We ran DFT-LDA on W₃VS₄Te₄ [P3m1, No. 156] (remark: doubtful: it includes the strain energy of another functional's geometry) and found that its E_f is -0.5 eV per atom. When VCrSe₂ [C2/m, No. 12] (+2% biaxial strain in the (001) plane, other dimensions held) is calculated with DFT (PBE), the density of electronic states g(E) within roughly 0.4 eV on either side of the Fermi level is 0.644 states/eV per atom, the largest local magnetic moment (spin contribution) is 3.468 Bohr magnetons, the energy relative to the unstrained structure is 6.753 meV/atom and the average in-plane stress (σ_xx + σ_yy)/2 (tensile > 0) is 2.991 GPa. We ran PET-OMAD-S+D3(BJ) (machine-learned potential) on GaAlP2 [P3m1] (at 20 GPa) and found that its volume is 17 Å³ per atom. We ran DFT (PBE) on Ge7Si [P3m1] (-1% biaxial strain in the (0001) plane) and found that its lattice strain perpendicular to the (0001) planes is 0.344 %.